[ωB97X-D3(BJ)] gaseous W(CO)5(SMe2), name: pentacarbonyl(dimethyl sulfide)tungsten: shortest center-to-ligand W-C distance = 2.002 angstrom, longest center-to-ligand W–C distance = 2.065 angstrom, d(W–S) = 2.528 angstrom, C-W-C bond angle (min.) = 89 degrees, largest carbon–tungsten–carbon bond angle = 179 degrees, minimum C-W-S angle = 89 degrees